KAgO in No. 139, T = 300 K by r²SCAN => lattice thermal conductivity along the a axis 2.6 W/(m K), lattice thermal conductivity along the b axis 2.6 W/(m K), lattice thermal conductivity along the c axis 2.6 W/(m K)
Ag$_2$Zn$_2$TeO$_6$ in No. 12, p-type transport by HSE06 with spin–orbit coupling => max. power factor/τ (T = 300 K) 9.4 ×10¹⁰ W/(m K² s), max. power factor/τ (T = 600 K) 21 ×10¹⁰ W/(m K² s), max. power factor/τ (T = 900 K) 30 ×10¹⁰ W/(m K² s)
Zr$_2$TiSnO$_8$ in No. 3, electrons as charge carriers by HSE06 with spin–orbit coupling => Seebeck coefficient S at T = 900 K and doping concentration 1e+18 cm⁻³ -782 μV K⁻¹, Seebeck coefficient S at T = 900 K and doping concentration 1e+19 cm⁻³ -584 μV K⁻¹, Seebeck coefficient S at T = 900 K and doping concentration 1e+20 cm⁻³ -386 μV K⁻¹, Seebeck coefficient S at T = 900 K and doping concentration 1e+21 cm⁻³ -187 μV K⁻¹
Ru$_3$Al$_2$Si$_3$ in No. 2 by HSE06 with spin–orbit coupling => relaxation-time-normalized electrical conductivity of the undoped crystal along its most conductive axis at 300 K 2.7e-05 ×10¹⁸ per Ω m s, relaxation-time-normalized electrical conductivity of the undoped crystal along its most conductive axis at 600 K 0.029 ×10¹⁸ per Ω m s, relaxation-time-normalized electrical conductivity of the undoped crystal along its most conductive axis at 900 K 0.39 ×10¹⁸ per Ω m s, σ$_2$/τ (undoped, 300 K) 1.1e-05 ×10¹⁸ per Ω m s, σ$_2$/τ (undoped, 600 K) 0.017 ×10¹⁸ per Ω m s, σ$_2$/τ (undoped, 900 K) 0.27 ×10¹⁸ per Ω m s
BaYMgNbO$_6$ in No. 1 by r²SCAN (remark: without LO-TO splitting) => top zone-centre optical mode 751 cm-1
iron tetraboride (FeB$_4$) in No. 58 by r²SCAN => centroid of the Fe-projected phonon DOS 277 cm-1, centroid of the B-projected phonon DOS 616 cm-1
thortveitite-type copper pyroarsenate by r²SCAN => distance to the convex hull 12 meV per atom, E$_{coh}$ 4.14 eV/atom, D$_{calc}$ 4.76 g/cm^3; vs lab value: Cu2As2O7 (monoclinic): density = 4.67 g/cm³
Sr2SnTe2S2 in P21/m, holes by r²SCAN with spin–orbit coupling (remark: The undoped crystal's own electrons and holes change the coefficient by 10 μV/K or more up to 10¹⁸ per cm³ at 600 K and up to 10¹⁹ at 900 K, and the second set's often at heavier doping and lower temperature too. Those values, of which some even have their sign reversed, hang on the gap, and on giving electrons and holes the same relaxation time. r2SCAN usually makes a gap too narrow. HSE06 gives these bands a gap of 0.87 eV) => Seebeck coefficient S at T = 600 K and doping concentration 1e+18 cm⁻³ 413 μV K⁻¹, Seebeck coefficient S at T = 600 K and doping concentration 1e+19 cm⁻³ 318 μV K⁻¹, Seebeck coefficient S at T = 600 K and doping concentration 1e+20 cm⁻³ 146 μV K⁻¹, Seebeck coefficient S at T = 600 K and doping concentration 1e+21 cm⁻³ 36 μV K⁻¹
Ca3Ga3TaSi2O14 in P321 by r²SCAN (remark: signs depend on the cell's orientation) => piezo coefficient d11 -2.7 pC/N, piezo coefficient d14 -38.0 pC/N; vs lab value: piezoelectric coefficient d14 = 4.8 pC/N (langasite type, single crystal, 290 K)
SrCu$_2$O$_2$ in No. 141 by r²SCAN => pressure coefficient of the highest-frequency mode 6.4 cm-1/GPa, mode gamma of the highest-energy phonon 0.79, lowest Grüneisen parameter among modes from 50 cm-1 upward -1.6, modulus of volume elasticity 76 GPa
LaSc3S6 in P21/m, electrons by r²SCAN with spin–orbit coupling (remark: The undoped crystal's own electrons and holes change the coefficient by 10 μV/K or more up to 10¹⁸ per cm³ at 900 K, and the second set's often at heavier doping and lower temperature too. Those values hang on the gap, and on giving electrons and holes the same relaxation time. r2SCAN usually makes a gap too narrow. HSE06 gives these bands a gap of 1.45 eV) => Seebeck coefficient S at T = 300 K and doping concentration 1e+18 cm⁻³ -476 μV K⁻¹, Seebeck coefficient S at T = 300 K and doping concentration 1e+19 cm⁻³ -281 μV K⁻¹, Seebeck coefficient S at T = 300 K and doping concentration 1e+20 cm⁻³ -110 μV K⁻¹, Seebeck coefficient S at T = 300 K and doping concentration 1e+21 cm⁻³ -16 μV K⁻¹
CuZnPtO$_4$ in No. 74 by r²SCAN (remark: without LO-TO splitting) => top zone-centre optical mode 641 cm-1